Calculated properties

defect chalcopyrite ZnGa₂S₄ [I4̄, #82], temperature: 300, mass of: Zn, mass: 200.6; Boltzmann equation in r²SCAN, with Zn's mass set to 200.6; mean lattice thermal conductivity at 300 K by the Boltzmann equation in r2SCAN, with one element's mass changed 9.49 W/(m K); lattice thermal conductivity in its best direction at 300 K by the Boltzmann equation in r2SCAN, with one element's mass changed 9.91 W/(m K); lattice thermal conductivity in its worst direction at 300 K by the Boltzmann equation in r2SCAN, with one element's mass changed 9.28 W/(m K); ratio of the best direction's lattice thermal conductivity to the worst's at 300 K by the Boltzmann equation in r2SCAN, with one element's mass changed 1.07; mean lattice thermal conductivity with one isotope of each element at 300 K by the Boltzmann equation in r2SCAN, with one element's mass changed 10.53 W/(m K); mean width of the phonons, as a share of their frequency, at 300 K by the Boltzmann equation in r2SCAN, with one element's mass changed 0.83 %
CuCdAuSiTe₄ [I4̄, #82], temperature: 300, mass of: Au, mass: 107.9; Boltzmann equation in r²SCAN+rVV10, with Au's mass set to 107.9; mean lattice thermal conductivity at 300 K by the Boltzmann equation in r2SCAN, with one element's mass changed 0.71 W/(m K); lattice thermal conductivity in its best direction at 300 K by the Boltzmann equation in r2SCAN, with one element's mass changed 0.78 W/(m K); lattice thermal conductivity in its worst direction at 300 K by the Boltzmann equation in r2SCAN, with one element's mass changed 0.59 W/(m K); ratio of the best direction's lattice thermal conductivity to the worst's at 300 K by the Boltzmann equation in r2SCAN, with one element's mass changed 1.32; mean lattice thermal conductivity with one isotope of each element at 300 K by the Boltzmann equation in r2SCAN, with one element's mass changed 0.72 W/(m K); mean width of the phonons, as a share of their frequency, at 300 K by the Boltzmann equation in r2SCAN, with one element's mass changed 6.44 %